Tc4GdGe2 (Cmmm, No. 65); r2SCAN; EFG tensor eigenvalue V_zz for Gd: -8.45 ×10²¹ V/m²; (V_xx − V_yy)/V_zz at the Gd site: 0.15; abs(C_Q) for Gd: 260 MHz; max. NQR freq. (Gd): 130 MHz; EFG tensor eigenvalue V_zz for Ge: 5.13 ×10²¹ V/m²; (V_xx − V_yy)/V_zz at the Ge site: 0.00
Rh2ZnSe4 (Fd-3m, No. 227); r2SCAN; EFG tensor eigenvalue V_zz for Zn: 0.00 ×10²¹ V/m²; EFG tensor eigenvalue V_zz for Rh: -4.53 ×10²¹ V/m²; (V_xx − V_yy)/V_zz at the Rh site: 0.00; EFG tensor eigenvalue V_zz for Se: 4.30 ×10²¹ V/m²; (V_xx − V_yy)/V_zz at the Se site: 0.00
Sc6As3PS2 (C2/m); r2SCAN; EFG tensor eigenvalue V_zz for P: -0.33 ×10²¹ V/m²; (V_xx − V_yy)/V_zz at the P site: 0.80; EFG tensor eigenvalue V_zz for S: -0.71 ×10²¹ V/m²; (V_xx − V_yy)/V_zz at the S site: 0.45; abs(C_Q) for S: 1.19 MHz; max. NQR freq. (S): 0.613 MHz
K3Zr(SO4)F5·H2O (P2_1/c, No. 14); r2SCAN; EFG tensor eigenvalue V_zz for Zr: -7.00 ×10²¹ V/m²; (V_xx − V_yy)/V_zz at the Zr site: 0.96; abs(C_Q) for Zr: 29.8 MHz; max. NQR freq. (Zr): 7.92 MHz; EFG tensor eigenvalue V_zz for S: 2.80 ×10²¹ V/m²; (V_xx − V_yy)/V_zz at the S site: 0.85
Ag3Er2CsTe5 (Cmcm, No. 63); r²SCAN+rVV10; EFG tensor eigenvalue V_zz for Cs: 4.18 ×10²¹ V/m²; (V_xx − V_yy)/V_zz at the Cs site: 0.20; abs(C_Q) for Cs: 0.347 MHz; max. NQR freq. (Cs): 0.074 MHz
Zn12Au6Mg (R-3, No. 148); r2SCAN; EFG tensor eigenvalue V_zz for Mg: 1.33 ×10²¹ V/m²; (V_xx − V_yy)/V_zz at the Mg site: 0.00; abs(C_Q) for Mg: 6.38 MHz; max. NQR freq. (Mg): 1.91 MHz
Pd3PtCu2 (Cmmm); r2SCAN; EFG tensor eigenvalue V_zz for Cu: 0.82 ×10²¹ V/m²; (V_xx − V_yy)/V_zz at the Cu site: 0.13; abs(C_Q) for Cu: 4.34 MHz; max. NQR freq. (Cu): 2.18 MHz
Ga3Ni12V (P4/mmm, No. 123); r2SCAN; EFG tensor eigenvalue V_zz for V: 0.96 ×10²¹ V/m²; (V_xx − V_yy)/V_zz at the V site: 0.00; abs(C_Q) for V: 1.21 MHz; max. NQR freq. (V): 0.259 MHz